Au4InGa2 (#166); DFT-r2SCAN; ΔH_f: -0.1 eV atom⁻¹
HfTi2Te6 (#162); rVV10; ΔH_f: -0.7 eV atom⁻¹
MgCuSb (#186); PET-OMat-S (machine-learned potential); ΔH_f: -0.2 eV atom⁻¹
Li3MnO4 (Pmn21); DFT-HSE06; ΔH_f: -1.8 eV atom⁻¹
RbCd4P2As (#166); SCAN (remark: doubtful: it includes the strain energy of another functional's geometry); ΔH_f: -0.3 eV atom⁻¹
Sn2Ge3Se2Te3 (#160); rMS-RPBEl (remark: doubtful: it includes the strain energy of another functional's geometry); ΔH_f: -0.1 eV atom⁻¹
Ta2SnO6 (#12); mBEEF (remark: doubtful: it includes the strain energy of another functional's geometry); ΔH_f: -2.6 eV atom⁻¹
Li4OBrCl (#63); DFT-PBEsol; ΔH_f: -1.8 eV atom⁻¹
YAgS2 (P2/m); SevenNet-0 (machine-learned potential); ΔH_f: -1.3 eV atom⁻¹
V4InGaC2 (#187); DFT-PBEsol; ΔH_f: -0.5 eV atom⁻¹
Mg2HgZnTe4 (#156); PET-MAD-S 1.6 (machine-learned potential); ΔH_f: -0.7 eV atom⁻¹
Al5P2Sb3 (I-4m2); DFT-r2SCAN; ΔH_f: -0.4 eV atom⁻¹
Ni3Pt5Si4 (I-42m); DFT-r2SCAN; ΔH_f: -0.6 eV atom⁻¹
LaNi2PN (#63); MACE-MPA-0 (machine-learned potential); ΔH_f: -0.9 eV atom⁻¹
Hg2ZnSTe2 (#8); DFT-r2SCAN; ΔH_f: -0.3 eV atom⁻¹
SnGe2SiSe8 (#3); DFT-PBEsol; ΔH_f: -0.3 eV atom⁻¹
V2RhC (#194); SOGGA (remark: doubtful: it includes the strain energy of another functional's geometry); ΔH_f: -0.5 eV atom⁻¹
Ca2LaYGa4Si4 (#12); SG4 (remark: doubtful: it includes the strain energy of another functional's geometry); ΔH_f: -0.6 eV atom⁻¹
Au5AgZn4 (#123); DFT-HSE06 (remark: doubtful: it includes the strain energy of another functional's geometry); ΔH_f: -0.2 eV atom⁻¹
Bi3InSe6 (Cmc21); DFT-r2SCAN; ΔH_f: -0.4 eV atom⁻¹
InSiO3 (P-31m); BLYP; ΔH_f: -1.8 eV atom⁻¹
ScPdGa (#62); DFT-PBEsol; ΔH_f: -0.9 eV atom⁻¹
AgSbS2 (P4mm); DFT-HSE06 (remark: doubtful: it includes the strain energy of another functional's geometry); ΔH_f: -0.2 eV atom⁻¹; vs measured: AgSbS2 (phase not stated): formation enthalpy -103 kJ/mol, or -0.267 eV/atom (298 K, EMF)
Sn2S3Te (#26); MACE-MPA-0 (machine-learned potential) (remark: doubtful: it includes the strain energy of another functional's geometry); ΔH_f: -0.3 eV atom⁻¹